Computed values

According to DFT (PBEsol), a zinc atom occupying a nickel lattice site (site 3 of 4) in Ni4Cu3Al7 (space group Amm2, #38) (25% Zn) has a N(E) within ~0.4 eV of EF of 0.302 states/eV per atom.
At the hybrid DFT (HSE06) level, Cu substituting for Mg in MgRh3B (space group C2) (1 in 6) shows a substitution energy E_sub of 1.45 eV.
At the DFT (r2SCAN) level, the Be2HgZnTe4(11-20) surface (space group P3m1, #156) (8.3 Å film) shows an EA of 3.46 eV.
According to DFT (r2SCAN), K4AuCuAs2 (space group C2/m, #12) has a unit cell dimension a of 7.656 Å, a unit-cell edge length b of 9.967 Å and a unit-cell edge length c of 5.960 Å.